Simulation summary

LDA+U predicts that Cr$_{2}$MnAg$_{2}$S$_{6}$ (space group C2/m) has a total magnetic moment per atom of 0.82 μB/atom.
HSE06 gives Gd$_{2}$S$_{3}$ (001) (space group Pnma) (15.1 Å thick film) a total magnetic moment per atom of 2.80 μB/atom.
MS0 predicts that CeCrS3 (space group Pnma) has a total magnetic moment per atom of 0.79 μB/atom.
r²SCAN gives a (110) slab of Al$_{4}$CoIr$_{5}$ (t ≈ 8 Å, outermost Co atoms replaced with Cu) a total magnetic moment per atom of 0.15 μB/atom.
LDA predicts that Co$_{3}$Si (100) (space group Pmmn) (5.9 Å thick film) has a total magnetic moment per atom of 0.89 μB/atom.
r²SCAN gives a (110) slab of Ni$_{4}$Pd (approx. thickness: 9 Å, orientation: {100} (parent cubic basis), substitution: Au for outermost Pd) a total magnetic moment per atom of 0.61 μB/atom.
HSE06 gives CuNi$_{2}$Ru (11-20) (space group R3m) (5.1 Å thick film) (remark: doubtful) a total magnetic moment per atom of 0.85 μB/atom.
PBEsol gives Pd$_{8}$Fe$_{2}$Sb (100) (space group C2/m) (13.3 Å thick film) a total magnetic moment per atom of 0.74 μB/atom.
HSE06 predicts that a (101) slab of Au$_{4}$Fe (approx. thickness: 8 Å, orientation: {551} (parent cubic basis), substitution: Ag for outermost Au) has a total magnetic moment per atom of 0.68 μB/atom.
r²SCAN predicts that Ga$_{5}$Co$_{2}$Hf (100) (space group I4/mmm) (5.9 Å thick film) has a total magnetic moment per atom of 0.27 μB/atom.
HSE06 predicts that the (11-20) surface of RuCo2Ni (space group R3m) (7.6 Å film) (remark: doubtful: the run may have ended in a false, metastable or unconverged electronic or spin state) has a total magnetic moment per atom of 1.51 μB/atom.
PBEsol+SOC predicts that SnNi$_{3}$Pt$_{4}$ (space group I4/mmm) has a total magnetic moment per atom of 0.21 μB/atom.